We ran ωB97M-V/C-PCM//B3LYP-D4 on the HO$_2$⁻-mediated cleavage of the Si-N bond of the silicon nitride cluster model Si(NHSiH$_3$)$_2$(NH$_2$)-NHSiH$_3$ in water, the O-O bond of HO$_2$⁻ staying intact (3 additional explicit H₂O, etchant at 1 mol L⁻¹, associative reaction path) (remark: this method missed its lab check; the change with temperature is unreliable; ωB97M-V's Si-N barriers are far below those from measured etch rates) and found that its log10 of the pseudo-first-order Eyring rate constant per bond in s⁻¹ at 80 °C and 1 mol/L etchant is 2.6.